DFT-r2SCAN run on LiWF6 (space group Fm-3m) finished: lattice constant a = 7.784 Å
rev-vdW-DF2 run on Bi4S3 (space group No. 12) finished: calculated band gap = 0.00 eV
DFT-HSE06 run on Sr2Ag (010) surface (space group No. 12), film thickness 8.6 Å finished: density of states within about 0.2 eV of the Fermi level = 0.699 states/eV per atom
DFT-r2SCAN run on Ta2Al (space group No. 141) (remark: doubtful: the average over energy may be far from the value at the Fermi level itself, and can even change the other way) finished: density of states within about 0.4 eV of the Fermi level = 0.461 states/eV per atom
DFT (LDA) run on WMoS3Se, sheet (remark: doubtful) finished: electron affinity = 4.16 eV
PBEsol+U run on ZnB2C8N8, neutral C vacancy (site 1 of 2) in a sheet, 19-atom supercell finished: net spin moment of the cell = 2 μB, largest spin moment on one atom = 1.229 μB
DFT-HSE06 run on TlF3 (010) surface (space group No. 62), film thickness 7.1 Å finished: calculated band gap = 3.84 eV
DFT-r2SCAN run on Pd8AuIn2 (space group C2/m), (100) surface, 13.4 Å film finished: density of states within about 0.2 eV of the Fermi level = 0.499 states/eV per atom
r2SCAN+D3(BJ) run on Ga2Se3 (space group No. 12), substitutional Pb on the Ga site (4-fold site), on 1 of 12 sublattice sites finished: lattice constant a = 13.75 Å, lattice constant b = 3.693 Å, lattice constant c = 10.23 Å, mean distance from the doped site to its 4 nearest neighbours = 2.978 Å, change in volume per atom = 2.494 %
EAM (force field) run on Zr3Ti2Pt (space group Cmmm) (remark: doubtful: it relaxed to a cell whose proportions differ from the given one's by over 8%) finished: shear modulus (Hill average) = 27.62 GPa, Young's modulus (Hill average) = 76.99 GPa, highest zone-centre vibration of the computed cell = 248.6 cm⁻¹, energy of mixing from Ti5Pt and Zr5Pt in the Cmmm structure = -99.05 meV/atom, Poisson's ratio (Hill average) = 0.394, longitudinal speed of sound in a polycrystal = 4.487 km/s
DFT-PBEsol run on KAg3Te2 (space group C2/m), (100) surface, 15.7 Å film finished: ionization energy = 3.83 eV
DFT-PBEsol run on Cs2NaYCl6 (space group No. 225), neutral H interstitial, 30-atom supercell finished: net spin moment of the cell = 1 μB
DFT (LDA) run on Ti2NbWCu2 (space group No. 99) (remark: doubtful: it includes the strain energy of another functional's geometry) finished: energy of mixing from TiWCu and TiNbCu in the P4/nmm structure = 1.004 meV/atom
DFT-r2SCAN run on CoCuSnBi (11-20) surface (space group No. 156), film thickness 6.1 Å finished: mean distance to the nearest neighbour = 2.537 Å, distance between the film's outermost nuclei = 4.374 Å, shortest distance between two atoms = 2.481 Å
OFR2 run on Mo10Si5P (space group C2), neutral Si vacancy (next to 8 Mo and 2 P), 32-atom cell, from the pure elements (remark: doubtful: it includes the strain energy of another functional's geometry) finished: defect formation energy = 1.27 eV
HLE16 run on BaSrMgAs2 (100) surface (space group No. 36), film thickness 4.5 Å finished: electron affinity = 1.55 eV
DFT-PBEsol run on VCo3 (space group Pm-3m), Ti substituting for V, 1 in 8 finished: density of states within about 0.4 eV of the Fermi level = 1.045 states/eV per atom
PET-OMat-S (machine-learned potential) run on PbSnSSe (space group No. 12) finished: volume = 27.4 Å³/atom
optB88-vdW run on TiVCSi (space group No. 25), neutral vanadium on the Ti site (12-fold site), vs. pure elements, 32 atoms/cell (remark: doubtful: it includes the strain energy of another functional's geometry) finished: defect formation energy = 0.41 eV
SG4 run on Y8SiAs4S3 (space group No. 166), substitutional Ge on the As site (site 1 of 2), on 1 of 8 sublattice sites finished: density of states within about 0.4 eV of the Fermi level = 0.234 states/eV per atom
MS0 run on Y2IrPt3Al4 (space group No. 115) finished: density of states within about 0.4 eV of the Fermi level = 0.513 states/eV per atom
DFT-r2SCAN run on Zr3TiFe4H4 (space group Fmm2) (remark: doubtful: the cells may be in different spin or electronic states, so their differences needn't come from the stated change) finished: density = 6.733 g/cm³
DFT-r2SCAN run on Cd5HgSe3Te3 (space group No. 156) finished: lattice constant a = 4.496 Å, lattice constant c = 22.04 Å
DFT-PBEsol run on AgCu6 (space group Immm), (110) surface, 4.2 Å film finished: calculated band gap = 0.00 eV